First-principles data

Calculations on orthorhombic Nb₂AsP (Imm2, orthorhombic) ((001) plane strained biaxially by +2%) with PBE yield a lowest optical-branch frequency at the BZ center (negative for an imaginary mode) of 149.5 1/cm.

Calculations on a freestanding sheet of PbZnTe₂ (ε_biax = +0.5% in plane) with PBE yield a lowest optical-branch frequency at the BZ center (negative for an imaginary mode) of 17.84 1/cm.

With MACE-MPA-0 (machine-learned potential), we obtain for monoclinic Pt₂GeSi (P2₁, monoclinic) (remark: doubtful) a lowest optical-branch frequency at the BZ center (negative for an imaginary mode) of 40.63 1/cm.

With PET-OMat-S (machine-learned potential), we obtain for rhombohedral MgCdSSe (R3m, rhombohedral) a lowest optical-branch frequency at the BZ center (negative for an imaginary mode) of 47.79 1/cm.

With GFN1-xTB (tight binding), we obtain for orthorhombic Al₄P₂AsSb (Pmm2, orthorhombic) (P = 8 GPa) a lowest optical-branch frequency at the BZ center (negative for an imaginary mode) of -55.81 1/cm.

Calculations on trigonal MgZnO₂ (P3m1, trigonal) ((10-10)-plane biaxial strain: +2%, cell clamped out of plane) with PBE yield a lowest optical-branch frequency at the BZ center (negative for an imaginary mode) of 129.6 1/cm, an average high-frequency dielectric constant of 3.836 and a polarization-averaged long-wavelength refractive index of 1.958.

With SevenNet-l3i5 (machine-learned potential), we obtain for orthorhombic DyLaNi₂C₄ (Amm2, orthorhombic) a lowest optical-branch frequency at the BZ center (negative for an imaginary mode) of 79.75 1/cm.

Calculations on tetragonal SnSi₉ (I-4m2, tetragonal) (uniaxial strain ∥ [001]: -0.5%) with GFN1-xTB (tight binding) yield a lowest optical-branch frequency at the BZ center (negative for an imaginary mode) of 53.36 1/cm.

With PBEsol, we obtain for cubic Ti₃Cu (Pm-3n, cubic) a lowest optical-branch frequency at the BZ center (negative for an imaginary mode) of 131.1 1/cm.

With r2SCAN, we obtain for Ag2CoAl (P4/mmm) (at 6 GPa) a lowest optical-branch frequency at the BZ center (negative for an imaginary mode) of 98.76 1/cm.

With PBE, we obtain for trigonal InBNP (P3m1, trigonal) a lowest optical-branch frequency at the BZ center (negative for an imaginary mode) of 130.4 1/cm.

Calculations on 2H-Ge ((0001)-plane biaxial strain: +1.5%, cell clamped out of plane) with PBEsol yield a lowest optical-branch frequency at the BZ center (negative for an imaginary mode) of 51.55 1/cm.